DFT results

Task: estimate the HSE result for Na2Cu2BrClI2 (P3m1) (1/1 SL).
Answer: hole mass (harmonic mean over directions) 0.695 m_e

Task: estimate the LDA result for Ba2Sr2SeSTe2 (Pm) (2/2 SL).
Answer: hole mass (harmonic mean over directions) 0.413 m_e

Task: estimate the revTPSS result for RbScS2 (R3m) (remark: doubtful).
Answer: hole mass (harmonic mean over directions) 0.561 m_e

Task: estimate the r²SCAN result for Cd2TaN3 (Cmc21).
Answer: hole mass (harmonic mean over directions) 1.435 m_e

Q: What does GGA-PBEsol give for SnPbSb2O4ICl (Cm) (2 + 2 superlattice)?
A: The hole mass (harmonic mean over directions) is 1.358 m_e, the shear modulus (Hill average) is 23.03 GPa, the Young's modulus (Hill average) is 58.33 GPa, the Poisson's ratio (Hill average) is 0.267, the longitudinal speed of sound in a polycrystal is 3.291 km/s and the transverse speed of sound in a polycrystal is 1.857 km/s.

Q: What does HLE17 give for SrCaGe2O6 (P4/mmm) (1/1 SL) (remark: doubtful)?
A: The hole mass (harmonic mean over directions) is 1.106 m_e.

Task: estimate the GGA-PBEsol result for Li3AgH4Se2S2 (P2) (2 + 2 superlattice).
Answer: hole mass (harmonic mean over directions) 1.374 m_e

Task: estimate the r²SCAN result for Cd2SiGeN4 (I-4) (1/1 SL).
Answer: hole mass (harmonic mean over directions) 1.097 m_e

Task: estimate the GGA-PBEsol result for K2InGaS4 (P1) (2/2 SL) (remark: doubtful: the cells may differ in a second way, such as a distortion that only some of them made, so their differences needn't come from the stated change).
Answer: hole mass (harmonic mean over directions) 0.956 m_e

Task: estimate the HSE result for MgZnS2 (P3m1) (3/3 SL).
Answer: hole mass (harmonic mean over directions) 0.633 m_e, shear modulus (Hill average) 25.83 GPa, Young's modulus (Hill average) 68.58 GPa, Poisson's ratio (Hill average) 0.327, longitudinal speed of sound in a polycrystal 5.797 km/s and transverse speed of sound in a polycrystal 2.937 km/s

Q: What does LDA give for YLuAg2Te4 (P-3m1) (1 + 1 superlattice)?
A: The hole mass (harmonic mean over directions) is 0.203 m_e.

Q: What does r2SCAN+D3(BJ) give for SiGeS4 (P-3m1) (1 + 1 superlattice)?
A: The hole mass (harmonic mean over directions) is 0.510 m_e.

Q: What does r²SCAN give for LiBaCaCuO4 (Pmm2) (2/2 SL)?
A: The hole mass (harmonic mean over directions) is 1.133 m_e.

Task: estimate the LDA result for Mg2SiGeO6 (Amm2) (2/2 SL) (remark: doubtful).
Answer: hole mass (harmonic mean over directions) 2.121 m_e

Q: What does r²SCAN give for MgSnN2 (Cm) (remark: doubtful)?
A: The hole mass (harmonic mean over directions) is 0.572 m_e.

Task: estimate the r²SCAN result for YTaIr2Sb2 (Pmn21) (remark: doubtful: the result may have an error that comes from the set-up or the analysis).
Answer: hole mass (harmonic mean over directions) 0.477 m_e

Task: estimate the HSE result for Cs2TeSeS4 (P1) (remark: doubtful).
Answer: hole mass (harmonic mean over directions) 0.838 m_e

Q: What does PBEsol+D3(BJ) give for La4Se3S3 (Pm) (1/1 SL)?
A: The hole mass (harmonic mean over directions) is 0.761 m_e.

Q: What does GGA-PBEsol give for Rb2Zn2AsP (P-3m1) (2 + 2 superlattice)?
A: The hole mass (harmonic mean over directions) is 0.112 m_e, the shear modulus (Hill average) is 25.24 GPa, the Young's modulus (Hill average) is 61.75 GPa, the Poisson's ratio (Hill average) is 0.223, the longitudinal speed of sound in a polycrystal is 4.090 km/s and the transverse speed of sound in a polycrystal is 2.442 km/s.

Task: estimate the r²SCAN result for TiGeO4 (I41/amd) (remark: doubtful).
Answer: hole mass (harmonic mean over directions) 1.390 m_e

Q: What does HSE give for CsAuSe (Cmcm)?
A: The hole mass (harmonic mean over directions) is 0.834 m_e.

Task: estimate the r²SCAN result for RbHSO3 (P-1) (remark: doubtful).
Answer: hole mass (harmonic mean over directions) 4.324 m_e

Q: What does GGA-PBEsol give for LaYAl2O6 (P4/mmm) (2/2 SL)?
A: The hole mass (harmonic mean over directions) is 1.507 m_e and the median energy of the optical transitions is 8.467 eV.

Task: estimate the EV93 result for Ag2AlGaS4 (I-4) (1/1 SL).
Answer: hole mass (harmonic mean over directions) 0.940 m_e